crystal & space group & system & method & remark & result \\
\hline
Mg-Rh-Bi compound MgRh₂Bi₄ & R3̄m & - & MACE-MPA-0 (machine-learned potential) & - & B_0 49 GPa \\
Mo-Pd compound Mo₂Pd₃ & - & thin film exposing the (001) face, thickness ≈ 10 Å, indexed as {100} in the underlying cubic cell & DFT (LDA) & - & density of states within about 0.2 eV of the Fermi energy 0.877 states/eV per atom \\
A15 V3Ge & Pm-3n & Sn substituting for Ge, 1 in 8 & DFT (LDA) & doubtful: it includes the strain energy of another functional's geometry & substitution energy E_sub 1.3 eV \\
TiNb2Mo3 & Amm2 & - & DFT-HSE06 & - & calculated energy gap 0.0 eV \\
Rh-Al compound RhAl₂ & P6̄2m & (101̄0) slab, film 18.4 angstroms in thickness & PET-OMat-S (machine-learned potential) & - & surface energy σ 1.5 J/m^2 \\
vanadium manganese oxide V₃MnO₈ & C2 & - & DFT-PBEsol & not the ground state & density of states within about 0.4 eV of the Fermi energy 0.344 states/eV per atom; spin polarization near the Fermi level -28.68 %; maximum local spin moment 3.635 μ_B \\
ordered Ga₀.₇₅Al₀.₂₅P₀.₇₅As₀.₂₅ & Pmm2 & neutral Ga vacancy defect (site 3 of 3), supercell of 32 atoms & DFT-PBEsol & doubtful: the moment doesn't fit the electron count, so bands are partly filled on this k-mesh & total spin moment per cell 0.718 μ_B; maximum local spin moment 0.099 μ_B \\
Bi₃AsS₃ & P2₁/m & neutral Bi vacancy defect (next to 1 As and 6 S), supercell of 28 atoms & DFT-r2SCAN & - & average outward displacement of the defect's nearest neighbors 0.072 Å; largest host-atom relaxation distance 0.352 Å \\
Mg-Zn compound Mg₄Zn₃ & P6₃/m & (0001) slab, film 4.6 angstroms in thickness & optB88-vdW & - & work function 3.4 eV \\
ordered Ba₀.₅Sr₀.₂₅Ca₀.₂₅ (110) surface & F4̄3m & film 13.3 angstroms in thickness & DFT-PBEsol & doubtful & density of states within about 0.2 eV of the Fermi energy 1.500 states/eV per atom \\
Zr-In-Al compound ZrIn₂Al & I4/mmm & (100) slab, film 8.2 angstroms in thickness & DFT-PBEsol & - & calculated energy gap 0.0 eV \\
AlLiP₂S₆ & - & Se dopant on a P site in a sheet, 1 in every 8 substituted & MS0 & - & calculated gap between the highest occupied and lowest unoccupied levels 1.112 eV \\
ordered Cd₀.₅Hg₀.₅S₀.₅Se₀.₅ & Cm & neutral Se vacancy defect (next to 3 Cd and 1 Hg), supercell of 32 atoms & HISS+SOC & - & calculated largest gap near E_F 1.682 eV; calculated gap between the highest occupied and lowest unoccupied levels 1.682 eV \\
MgCu2-type Al₂Sc & - & Ge dopant on an Al site, 1 in every 16 substituted & optB88-vdW & - & density of states within about 0.4 eV of the Fermi energy 0.511 states/eV per atom \\
Mg-Cu compound Mg₂Cu & Fddd & (010) slab, film 6.7 angstroms in thickness & BEEF-vdW & doubtful: it includes the strain energy of another functional's geometry & surface energy σ 1.0 J/m^2 \\
Al5NAs4 & Cm & (010) surface, 7.7 Å film & DFT-r2SCAN & - & IP 5.5 eV \\